Calculated properties

AsCa$_{2}$LiNaP (Pmm2, orthorhombic), superlattice with a 1 + 1 repeat by PBEsol -> elastic Debye temperature 325.4 K
Rh$_{3}$Sn (P6$_{3}$/mmc, hexagonal) by PBEsol+DMFT -> largest lasting moment of a d shell in the paramagnet 0.085 μB, largest instantaneous moment of a d shell 1.239 μB, mass enhancement of the quasiparticles 1.178
HfPtSe$_{3}$Te (P3m1, trigonal), biaxial ε$_{∥}$ = +0.75%, (0001) plane by r²SCAN (remark: doubtful: the gap is so narrow that the bands may be crossed or inverted) -> calculated band gap 0.14 eV
CHf$_{2}$Mg (R3m, rhombohedral) by r²SCAN -> phonon-limited resistivity at 300 K 24.6 μΩ cm